{"formula": "the reaction Rh(EtCp)(chd)* → Rh(EtCp)* + chd* on Rh(100)", "case": "chd: 1,3-cyclohexadiene", "xc": "optB88-vdW//rev-vdW-DF2", "remark": "this method puts whole depositions too far uphill", "reaction energy E_rxn, non-interacting separate adsorbates [eV]": -2.70}